First-principles data

formula	case	method	remark	result
amorphous SiO2 surface bearing 4.1 OH groups per nm²	MoF6 adsorbed on a full inhibitor layer of (dimethylamino)trimethylsilane (bound by SiMe3(NMe2) + H* → SiC3H9* + C2H7N; 2.8 per nm²), less one molecule per cell,, supercell area of 1.45 nm²	transition-state theory on optB88-vdW//r2SCAN+rVV10	not checked against measurements; one patch of a glass that a learned potential made; the slab has a lower form; with estimated vibrations	log10 of the molecular desorption rate constant in s⁻¹ at 250 °C 11.7; log10 of the molecular desorption rate constant in s⁻¹ at 400 °C 12.5; log10 of the molecular desorption rate constant in s⁻¹ at 550 °C 13.0
bare (0001) face of ruthenium	tricarbonyl(2,3-dimethylbutadiene)ruthenium adsorbed on a full inhibitor layer of butanal (bound by butanal → C4H7O* + ½ H2; 3.8 per nm²), supercell area of 1.57 nm²	transition-state theory on optB88-vdW//r2SCAN+rVV10	not checked against measurements; with estimated vibrations	log10 of the molecular desorption rate constant in s⁻¹ at 150 °C 10.8; log10 of the molecular desorption rate constant in s⁻¹ at 250 °C 12.3